We ran HSE06-D3(BJ)//r2SCAN+rVV10 on the reaction Ga* + F* + C2H6(g) → Ga(C2H5)* + HF(g) at a top Ga atom (originally bonded to 3 F and 2 O) on fluorine-passivated β-Ga2O3(010) with 11.6 fluorine atoms per nm² (1.37 nm² cell) (remark: not checked against measurements; the surface is metastable, as it has a lower form) and found that its reaction energy of the ligand's uptake is 0.68 eV. We ran r2SCAN+rVV10 on the reaction AlCl* + F* + SiCl4(g) → AlCl2* + SiFCl3(g) at a top Al atom (originally bonded to 5 F) on α-AlF3(01-12) at its fivefold site (1.92 nm² cell) (remark: not checked against measurements; a state may be metastable) and found that its reaction energy of the ligand's uptake is -0.02 eV. We ran ωB97M-V//r2SCAN+rVV10 on the reaction Zr* + F* + NH3(g) → Zr(NH2)* + HF(g) at a top Zr atom (originally bonded to 6 F) on (100) surface of β-ZrF4 (1.54 nm² cell) (remark: not checked against measurements) and found that its reaction energy of the ligand's uptake is 0.84 eV. We ran rev-vdW-DF2//r2SCAN+rVV10 on the reaction Al* + F* + Ga(NMe2)3(g) → Al(NMe2)* + GaF(NMe2)2(g) at a top Al atom (originally bonded to 2 O and 2 F) on amorphous Al2O3 with 7.2 F per nm² (1.11 nm² cell) (remark: not checked against measurements; one patch of a glass that a learned potential made; the surface is metastable, as it has a lower form) and found that its reaction energy of the ligand's uptake is 0.24 eV. When the reaction La(OCH3)* + F* + Si(CH3)3(OCH3)(g) → La(OCH3)2* + SiF(CH3)3(g) at a top La atom (originally bonded to 9 F) on (0001) surface of LaF3 (1.33 nm² cell) is calculated with rev-vdW-DF2//r2SCAN+rVV10 (remark: not checked against measurements), the reaction energy of the ligand's uptake is -0.03 eV. When the reaction In* + F* + H2(g) → InH* + HF(g) at a top In atom (originally bonded to 3 O and 3 F) on fluorinated bixbyite In2O3(111), with 3.4 F per nm² (1.78 nm² cell) is calculated with rev-vdW-DF2//r2SCAN+rVV10 (remark: not checked against measurements; a state may be metastable), the reaction energy of the ligand's uptake is 1.45 eV. We ran RPBE//r2SCAN+rVV10 on the reaction CuCl* + pyridine(g) → CuCl(py)* (py = pyridine) at the added Cu atom (originally bonded to 3 Cu) on Cu(111) (one adatom) (1.37 nm² cell) (remark: not checked against measurements) and found that its reaction energy of the ligand's uptake is -0.42 eV. We ran r2SCAN+rVV10 on the reaction Zn* + Hhfac(g) → Zn(hfac)* + H* (on O) at a top Zn atom (originally bonded to 3 O) on clean (10-10)-oriented slab of wurtzite ZnO (1.34 nm² cell) (remark: not checked against measurements) and found that its reaction energy of the ligand's uptake is -2.63 eV. When the reaction Hf* + F* + CH3OH(g) → Hf(OCH3)* + HF(g) at a top Hf atom (originally bonded to 5 F and 1 O) on amorphous HfO2 with 6.7 F per nm² (1.19 nm² cell) is calculated with r2SCAN+rVV10 (remark: not checked against measurements; one patch of a glass that a learned potential made; the surface is metastable, as it has a lower form), the reaction energy of the ligand's uptake is 0.04 eV. When the reaction Cu* + Hacnac(g) → Cu(acnac)* + H* (on O) (acnac = 4-iminopent-2-en-2-olate) at a top Cu atom (originally bonded to 1 O) on bare Cu2O(111) (1.24 nm² cell) is calculated with r2SCAN+rVV10 (remark: not checked against measurements; its electronic state is in doubt), the reaction energy of the ligand's uptake is -1.55 eV. When the reaction Ni* + PEt3(g) → Ni(PEt3)* at a top Ni atom (originally bonded to 5 Cl) on NiCl2(10-14) (1.44 nm² cell) is calculated with r2SCAN+rVV10 (remark: not checked against measurements), the reaction energy of the ligand's uptake is -1.84 eV. When the reaction La* + Cl* + HI(g) → LaI* + HCl(g) at a top La atom (originally bonded to 8 Cl) on LaCl3(10-10) (1.96 nm² cell) is calculated with r2SCAN+rVV10 (remark: not checked against measurements), the reaction energy of the ligand's uptake is -0.05 eV. When the reaction Hf(OCH3)* + F* + CH3OH(g) → Hf(OCH3)2* + HF(g) at a top Hf atom (originally bonded to already come out onto the surface, 6.3 Å from its site, and has 6 F) on m-HfO2(-111) fluorinated to 18.3 F per nm² (in a rebuilt form of the surface, 1.31 nm² cell) is calculated with ωB97M-V//r2SCAN+rVV10 (remark: not checked against measurements; includes a rearrangement of the surface; the surface has many rebuilt forms, and lower ones may exist; the surface is metastable, as it has a lower form), the reaction energy of the ligand's uptake is 0.14 eV. We ran HSE06-D3(BJ)//r2SCAN+rVV10 on the reaction Zr(C2H5)2* + F* + C2H6(g) → Zr(C2H5)3* + HF(g) at a top Zr atom (originally bonded to 6 F) on β-ZrF4(100) (1.54 nm² cell) (remark: not checked against measurements) and found that its reaction energy of the ligand's uptake is 3.51 eV. When the reaction Zn(acac)* + F* + Hacac(g) → Zn(acac)2* + HF(g) at the added Zn atom (originally bonded to 5 F) on ZnF2(110) with one added ZnF2 unit (1.65 nm² cell) is calculated with RPBE//r2SCAN+rVV10 (remark: not checked against measurements), the reaction energy of the ligand's uptake is 0.93 eV. When the reaction YCl3* + PMe3(g) → YCl3(PMe3)* at a top Y atom (originally bonded to 5 O) on clean bixbyite Y2O3(111) (1.94 nm² cell) is calculated with RPBE//r2SCAN+rVV10 (remark: not checked against measurements; a state may be metastable), the reaction energy of the ligand's uptake is -0.31 eV.